disilicon dinitride oxide (space group Cmc21), F substitutional on O next to an O antisite on the N site (F_O–O_N), charge -2, atom: O with 2 Si at 1.60 to 1.76 Å, 2.4 Å from the defect / PBEsol ΔSCF on r2SCAN geometries (remark: such values missed their lab check) / binding-energy shift of the O 1s photoemission peak from its position in the defect-free material -2.52 eV